Relaxed structures from a DFT study of S on O's site next to Sr on Hf's site in HfO2 (P21/c); on the O site with 3 Hf at a mean 2.08 Å

They can include metastable forms, forms that only their symmetry keeps from distorting, and reference structures, such as a clean host or a free molecule. Many lattices were held, and may come from another functional. Learned potentials proposed many of the starting structures, and made any amorphous part.

A supercell with the defect (47 Hf, 95 O, 1 S and 1 Sr atoms, charge +1, net moment 1 μB), relaxed in HSE06:
144
Lattice="-4.2489 10.3633 -5.2169 4.2489 10.3633 5.2169 11.0918 -5.1816 -5.2374" pbc="T T T"
Sr 7.724 5.179 -9.031
O 6.069 6.612 -7.801
O 6.491 3.719 -7.679
O 6.581 9.154 -7.705
O 8.474 0.9 -7.058
O 8.759 6.315 -7.111
O 8.489 11.268 -7.086
O 3.326 6.038 -7.031
Hf 5.062 4.974 -6.757
Hf 5.032 10.164 -6.751
Hf 7.272 2.376 -6.322
Hf 2.194 7.563 -6.33
Hf 7.162 7.656 -6.254
O 8.991 3.564 -6.071
O 9.023 -1.688 -6.026
O 3.878 3.483 -5.992
O -1.215 8.642 -6.028
O 3.907 8.635 -6.018
O 8.948 8.758 -5.968
O 10.899 -3.813 -5.461
O 5.73 1.264 -5.353
O 0.648 6.431 -5.357
O 10.888 6.418 -5.357
O 10.837 1.265 -5.349
O 5.696 6.437 -5.273
O 0.633 11.644 -5.338
O 5.706 11.611 -5.344
O 10.84 11.553 -5.346
O 6.209 3.937 -5.102
O 1.123 9.115 -5.134
O 6.189 9.097 -5.097
O 8.053 6.856 -4.503
O 8.02 12.037 -4.469
O 8.045 1.734 -4.444
O 2.916 6.91 -4.4
O 2.912 12.109 -4.43
Hf 9.735 2.845 -4.167
Hf -0.428 7.96 -4.162
Hf 9.754 7.981 -4.16
Hf 9.689 13.137 -4.166
Hf -0.129 13.197 -4.157
Hf 9.776 -2.385 -4.126
Hf 4.645 2.804 -4.145
Hf 4.631 7.961 -4.11
Hf 4.655 13.168 -4.146
Hf 6.866 0.216 -3.732
Hf 11.916 0.271 -3.712
Hf 1.763 5.396 -3.714
Hf 6.857 5.398 -3.698
Hf 11.983 5.404 -3.709
Hf 1.818 10.538 -3.699
Hf 6.86 10.57 -3.688
Hf 11.971 10.576 -3.727
Hf 6.868 15.766 -3.719
O 8.563 -0.878 -3.436
O 3.443 4.265 -3.358
O 8.565 4.314 -3.419
O 8.554 9.439 -3.392
O -1.294 9.548 -3.4
O 3.532 9.517 -3.427
O 3.496 14.691 -3.437
O 8.559 14.674 -3.429
S -2.267 12.734 -2.974
O 10.388 1.386 -2.753
O 10.399 11.636 -2.764
O 5.298 1.332 -2.736
O 0.208 6.508 -2.729
O 5.273 6.49 -2.689
O 10.411 6.517 -2.749
O 0.327 11.705 -2.725
O 5.311 11.691 -2.734
O 5.298 16.889 -2.748
O 5.788 -1.329 -2.519
O 5.773 3.843 -2.506
O 0.647 3.866 -2.53
O 10.877 3.874 -2.536
O 5.797 9.005 -2.499
O 10.905 9.019 -2.532
O 0.704 14.239 -2.516
O 5.788 14.201 -2.514
O 0.864 8.998 -2.448
O 12.739 6.087 -1.86
O 7.596 0.873 -1.847
O 2.495 5.989 -1.793
O 7.617 6.075 -1.825
O 2.547 11.218 -1.792
O 7.625 11.25 -1.832
O 2.518 16.409 -1.803
O 2.456 0.874 -1.692
Hf 9.334 10.14 -1.555
Hf 4.207 -0.212 -1.529
Hf -0.935 4.996 -1.532
Hf 4.214 4.951 -1.52
Hf 9.334 4.985 -1.544
Hf -0.713 10.07 -1.528
Hf 4.246 10.147 -1.517
Hf 4.247 15.335 -1.549
Hf -0.896 15.356 -1.498
Hf 1.247 2.456 -1.218
Hf 6.485 2.38 -1.141
Hf 11.513 2.385 -1.119
Hf 1.378 7.517 -1.074
Hf 6.443 7.563 -1.083
Hf 11.568 7.568 -1.106
Hf 1.367 12.73 -1.077
Hf 6.445 12.741 -1.089
Hf 1.311 17.925 -1.096
O 8.176 3.451 -0.839
O 13.128 3.531 -0.817
O 3.095 8.603 -0.808
O 8.15 8.661 -0.793
O 3.062 13.828 -0.828
O 3.045 3.363 -0.668
O 4.881 6.438 -0.097
O 9.997 6.457 -0.135
O 4.887 11.622 -0.13
O 0.061 19.278 -0.087
O 0.281 3.93 0.122
O 10.441 3.931 0.095
O 5.457 3.987 0.072
O 0.271 9.073 0.112
O 5.374 9.12 0.109
O 10.472 9.118 0.081
O 0.236 14.253 0.092
O 5.357 14.293 0.101
O 2.098 6.861 0.801
O 7.194 6.942 0.807
O 12.322 6.89 0.77
O 2.087 12.08 0.787
O 7.178 12.08 0.814
O 2.038 17.316 0.815
Hf 3.779 13.18 1.045
Hf 3.806 7.985 1.077
Hf 8.917 8.014 1.071
Hf 6.063 5.457 1.539
Hf 6.006 10.572 1.519
O 2.591 4.25 1.783
O 2.604 9.479 1.802
O 7.731 9.52 1.822
O 2.609 14.688 1.792
O 4.455 11.718 2.436
O 4.441 6.516 2.504
O 4.935 9.041 2.673
Hf 3.329 10.129 3.664
